First-principles data

At the the mean of r²SCAN and BEEF-vdW level, atomic oxygen on the Mo monolayer supported on Rh/Ir(111) at a strain of +0.8% shows a O adsorption energy at 1/4 ML of -4.30 eV, a O adsorption energy from 1/4 to 1/2 ML of -4.25 eV, a O adsorption energy from 1/2 to 1 ML of -3.76 eV, a change in work function at 1/4 ML of -0.14 eV, a upright O vibration at 1/4 ML of 514 cm⁻¹ and an energy of swapping the top two layers under oxygen of 0.40 eV/atom. According to r²SCAN (VASP, relaxed), Ga substituting for Ge in plane 4 (site 4, 2 Ge and 2 Si neighbors) at the a-Ti0.50(Si,Ge)0.50/Si0.5Ge0.5 interface, sample 1 has a segregation energy from the bulk of -0.403 eV, a shift of the electron barrier of 0.818 eV and a volume added by the dopant of -0.975 Å³. According to PET-MAD (a learned potential), O* on the Pt(111)-supported V monolayer with +4% applied strain has a O adsorption energy at 1/4 ML of -6.64 eV, a O adsorption energy from 1/4 to 1/2 ML of -6.25 eV, a O adsorption energy from 1/2 to 1 ML of -5.60 eV and a upright O vibration at 1/4 ML of 480 cm⁻¹. According to PET-MAD (a learned potential, unrelaxed), a substitutional carbon impurity at the a-Ti0.62(Si,Ge)0.38-on-Si0.5Ge0.5 contact (sample 3, atomic plane 4, Si site 1, first shell of 2 Ge and 2 Si) has a segregation energy from the bulk of 0.0301 eV. According to a tunnelling model on r²SCAN (VASP, relaxed, k points: 4), silicon contacted by amorphous Ti0.33Si0.67 (sample 4) with P in place of Si at site 1 of plane 3 (4 neighboring Si atoms) has a log10 of the contact resistivity in Ω cm² of -9.50. At the PET-MAD (a learned potential) level, a Σ13(320) molybdenum grain boundary containing a monovacancy at the small-volume site shows a segregation energy per defect of -2.65 eV, a boundary energy of 1.68 J/m² and an excess volume of 0.154 Å. According to BEEF-vdW (VASP), O2 on pristine V(110) has a O2 dissociation barrier of 0.00 eV, a O2 dissociative adsorption energy of -9.97 eV and a work function before O2 arrives of 4.93 eV. At the HSE06 with spin–orbit coupling level, interstitial S in the amorphous film of an a-Ti0.50(Si,Ge)0.50/Si0.5Ge0.5 contact (site 3, 3 Ti, 1 Ge and 3 Si neighbors, sample 10) shows a segregation energy from the bulk of -2.71 eV and a shift of the electron barrier of -0.0349 eV. According to HSE06 with spin–orbit coupling, silicon contacted by amorphous Mo0.33Si0.67 (sample 3) with Sb in place of Si at site 1 of plane 5 (4 neighboring Si atoms) has a segregation energy from the bulk of -0.545 eV and a shift of the electron barrier of -1.33 eV. According to r²SCAN, sample 8 of the Si/amorphous Ti0.50Si0.50 junction with Si replaced by B at site 7 of the film (neighbour shell of 6 Ti and 2 Si) has a volume added by the dopant of -7.78 Å³, an energy left once the dopant is taken out of 0.00082 eV and a volume change left once the dopant is taken out, in size of 0.12 Å³. According to CCSD(T) at the basis limit, H3Sn–NH2 bond insertion by SnCl(PH2) has a binding energy of the complex of 104.17 kJ/mol, an insertion barrier of -6.50 kJ/mol and a reaction energy of -90.36 kJ/mol. At the BEEF-vdW (VASP, free layers: 2, k points: 12, layers: 4) level, oxygen on Pt(111) shows a O adsorption energy at 1/4 ML of -0.944 eV and a change in work function at 1/4 ML of 0.16 eV. At the PET-MAD (a learned potential) level, a Σ27(115) grain boundary in Cu, second form, with C in hole 1 and C for its roomy atom, in a 2-fold cell shows a segregation energy per defect of -0.748 eV, a boundary energy of 0.0775 J/m² and an excess volume of 0.859 Å. At the MP2 (Psi4) level, the formation of H3SiH2Si–SiCl2–Cl by insertion of SiCl2 into H3SiH2Si–Cl shows a binding energy of the complex of 21.13 kJ/mol, an insertion barrier of 26.80 kJ/mol and a reaction energy of -167.95 kJ/mol. At the PET-MAD (a learned potential) level, O2 on O/W(110) (3/8 ML O*, adjacent to the pair) shows a O2 dissociation barrier of 0.00 eV and a O2 dissociative adsorption energy of -9.00 eV. At the PET-MAD (a learned potential) level, a Σ7 twist (111) grain boundary in Cu, second form, with its tight atom taken out shows a segregation energy per defect of 0.0230 eV, a boundary energy of 1.16 J/m² and an excess volume of 0.494 Å.